DFT results

formula, space group, theory, E_f [eV per atom], experimental value
CsClF, I4/mmm, HSE06, -1.85, -
LiTlSb2, P4/mmm, r2SCAN, -0.19, -
AgRhS2, C2/m, r2SCAN, -0.45, -
Sr3In4Pb, Cmcm, r2SCAN+rVV10, -0.64, -
Zn3In2Se6, R3, r2SCAN+rVV10, -0.75, -
titanium monosulfide, P-6m2, r2SCAN, -1.65, "TiS (NiAs type, P63/mmc): formation enthalpy -271.96 kJ/mol (298 K)"
Li3In, P4/mmm, r2SCAN, -0.25, -
Sc4SnN3, P3m1, PBE, -1.59, -